Calculated properties

With optB88-vdW, we obtain for GeC$_3$O$_8$ in C2 ((001)-plane biaxial strain: +1.5%) an electron band mass of 0.89 m_e.
With DFT-PBE, we obtain for SnNbBa$_2$O$_6$ in P4/mmm ((001)-plane biaxial strain: -0.75%) (remark: doubtful) a N(E) within ~0.2 eV of E$_F$ of 0.141 states/eV per atom.
With GW (G0W0@PBE), we obtain for ordered Zn$_{0.5}$Hg$_{0.5}$S in P-4m2 (uniaxial strain ε = +0.75% along [100]) a calculated band gap of 1.14 eV.
Calculations on Ti$_2$NbHf$_2$C$_5$ in Imm2 ((001)-plane biaxial strain: +2%) with PET-OMat-S (machine-learned potential) yield an elastic strain energy of 14.50 meV per atom and an avg. in-plane stress (+ = tension) of 9.906 GPa.
Calculations on CdSbSnBr in Pmmn (uniaxial strain ε = -1.5% along [010]) with SevenNet-l3i5 (machine-learned potential) yield an average volume per atom of 29.8 Å³/atom.
With DFT-r2SCAN, we obtain for ScLu$_2$YO$_6$ in R3 ((11-20)-plane biaxial strain: +0.5%) a (11-20) out-of-plane strain of -0.310 %.
Calculations on AuAgBa$_2$As$_2$ in P-6m2 with revPBE (remark: doubtful) yield a N(E) within ~0.2 eV of E$_F$ of 0.044 states/eV per atom.
Calculations on ordered Hf$_{0.75}$Ti$_{0.25}$O$_2$ in P-43m with DFT-r2SCAN yield an average volume per atom of 10.7 Å³/atom.